Within ωB97X-D3(BJ), gaseous SiI3 (name: triiodosilyl radical) is found to have a central atom–ligand distance d(Si–I) of 2.414 angstrom and a θ(I–Si–I) of 110 degrees.

the reaction SiH$_2$I$_2$(g) + SiH$_4$(g) → SiH$_3$SiH$_2$I(g) + HI(g) was studied in ωB97X-D3(BJ), where its length of the first reactant's silicon–iodine bond undergoing reaction equals 2.41 angstrom, its Mayer bond order of the first reactant's reacting silicon–iodine bond equals 1.18, its Si Hirshfeld charge (first reactant) equals 0.24 e, its H–Si bond length (reacting bond, second reactant) equals 1.48 angstrom and its Mayer bond index for the H-Si bond that reacts in the second reactant equals 0.96.

the activated complex through which SiH$_2$I$_2$ and BH$_3$ exchange ligands in the gas phase to form SiH$_3$I and BH$_2$I (reaction path with 2S+1 = 1) was studied in ωB97X-D3(BJ), where its length of the breaking Si–I bond equals 2.65 angstrom, its Mayer bond order of the breaking Si–I bond equals 0.68, its length of the breaking B–H bond equals 1.25 angstrom, its Mayer bond order of the breaking B–H bond equals 0.62, its r(Si–H) for the bond being formed equals 1.82 angstrom and its Mayer bond order of the forming Si-H bond equals 0.31.

Within ωB97X-D3(BJ), the gas-phase ligand exchange SiCl4 + AlI3 → SiCl3I + AlClI2 is found to have a r(Si–I) for the bond formed in the first product of 2.39 angstrom, a Mayer bond order (MBO) of the newly formed Si–I bond in the first product of 1.24 and a Hirshfeld partial charge on the Si atom of the first product of 0.29 e.

SiH$_2$I$_2$ + HCOOH → SiH$_2$IOCHO + HI (gas-phase protonolysis) was studied in ωB97X-D3(BJ), where its length of the first reactant's silicon–iodine bond undergoing reaction equals 2.41 angstrom, its Mayer bond order of the first reactant's reacting silicon–iodine bond equals 1.18, its Si Hirshfeld charge (first reactant) equals 0.24 e, its H–O bond length (reacting bond, second reactant) equals 0.97 angstrom and its Mayer bond index for the H-O bond that reacts in the second reactant equals 0.95.

Within PBE0-D3(BJ), gaseous SiI is found to have a d(Si-I), centre to ligand of 2.445 angstrom, an IAO net atomic charge on the central silicon atom of 0.08 e and a Bader partial charge on the Si centre of 0.55 e.